With DFT-r2SCAN, we obtain for the (010) facet of KAuCdS₂ in P2/c, monoclinic (thickness t = 21.4 Å) a surface energy of 0.51 J/m2.

Calculations on the (112̄0) facet of Mo₃MnGa₂C₂ in P3m1, trigonal (thickness t = 4.5 Å) with PBEsol+DMFT yield a largest lasting moment of a d shell in the paramagnet of 3.393 μB and a largest instantaneous moment of a d shell of 3.585 μB.

With DFT-PBEsol, we obtain for TaVWSi₆ in Fmm2, orthorhombic a lowest optical phonon at the zone centre (negative if imaginary) of 120.5 cm⁻¹.

Calculations on Co₃Pt₂Al in P4/mmm, tetragonal with rev-vdW-DF2 yield a computed band gap of 0.00 eV.